Calculated properties

Calculations on gaseous Zr(vinyl)4 (name: tetravinylzirconium) with binary-encounter-Bethe (BEB) theory on G0W0 levels//ωB97X-D3(BJ) (remark: not checked against measurements) yield a total cross section for ionization by electron impact at 10 eV of 0.298 Å², a total cross section for ionization by electron impact at 12 eV of 2.44 Å², a total cross section for ionization by electron impact at 15 eV of 5.91 Å², a total cross section for ionization by electron impact at 20 eV of 12.0 Å², a total cross section for ionization by electron impact at 30 eV of 20.2 Å² and a total cross section for ionization by electron impact at 50 eV of 26.3 Å².
With binary-encounter-Bethe (BEB) theory on G0W0 levels//ωB97X-D3(BJ), we obtain for gaseous WF2Cl3 (name: trichlorodifluorotungsten) (remark: not checked against measurements) a total cross section for ionization by electron impact at 10 eV of 0.0504 Å², a total cross section for ionization by electron impact at 12 eV of 0.205 Å², a total cross section for ionization by electron impact at 15 eV of 1.83 Å², a total cross section for ionization by electron impact at 20 eV of 5.49 Å², a total cross section for ionization by electron impact at 30 eV of 10.8 Å² and a total cross section for ionization by electron impact at 50 eV of 15.3 Å².
With binary-encounter-Bethe (BEB) theory on G0W0 levels//ωB97X-D3(BJ), we obtain for gaseous SnFI (name: fluoroiodotin) (remark: not checked against measurements) a total cross section for ionization by electron impact at 10 eV of 0.0509 Å², a total cross section for ionization by electron impact at 12 eV of 1.19 Å², a total cross section for ionization by electron impact at 15 eV of 2.95 Å², a total cross section for ionization by electron impact at 20 eV of 5.51 Å², a total cross section for ionization by electron impact at 30 eV of 8.54 Å² and a total cross section for ionization by electron impact at 50 eV of 10.4 Å².
Calculations on gaseous HfFCl2 (name: dichlorofluorohafnium) with binary-encounter-Bethe (BEB) theory on G0W0 levels//ωB97X-D3(BJ) (remark: not checked against measurements) yield a total cross section for ionization by electron impact at 10 eV of 0.241 Å², a total cross section for ionization by electron impact at 12 eV of 0.479 Å², a total cross section for ionization by electron impact at 15 eV of 1.87 Å², a total cross section for ionization by electron impact at 20 eV of 4.77 Å², a total cross section for ionization by electron impact at 30 eV of 8.50 Å² and a total cross section for ionization by electron impact at 50 eV of 11.4 Å².